Computed values

formula & symmetry & system & theory & remark & hole effective mass (harmonic mean over directions) [m₀] \\
\hline
ordered Hg$_{0.375}$Zn$_{0.625}$S$_{0.875}$Se$_{0.125}$ & P3m1, no. 156 & - & GLLB-SC & - & 0.449 \\
GeBi2Sb2Se7 & P-3m1 & - & r2SCAN & - & 0.257 \\
ordered Li$_{4}$Sn$_{0.5}$Si$_{0.5}$O$_{4}$ & Amm2, no. 38 & - & MS0 & doubtful & 8.162 \\
RbBrI$_{6}$ & R$\bar{3}$m, no. 166 & - & LDA & - & 1.413 \\
C18H10Cl2O2S2 & P-1 & at 2 GPa & r2SCAN+D3(BJ) & doubtful & 3.631 \\
Ca2LaNaSe4 & Cmmm & on the lattice of Ca2LaAgSe4 & r2SCAN & - & 0.636 \\
Cs$_{3}$TaSe$_{3}$Te & Cmc2$_{1}$, no. 36 & - & r2SCAN & - & 1.861 \\
LaTaO$_{4}$ (lanthanum tantalum oxide) & Pbca, no. 61 & - & rev-vdW-DF2 & - & 2.207 \\
ordered Sn$_{1.5}$SiGe$_{0.5}$N$_{4}$ & Cm, no. 8 & P = 5 GPa & r2SCAN & - & 0.708 \\
Sc$_{6}$WO$_{12}$ (scandium tungsten oxide) & R$\bar{3}$, no. 148 & - & LAK & - & 1.158 \\
BaBiAsO$_{6}$ & P312, no. 149 & - & mTASK & doubtful & 7.766 \\
CoPSe$_{4}$ & C2/m, no. 12 & - & BEEF-vdW & doubtful: the gap is so narrow that the bands may be inverted & 0.707 \\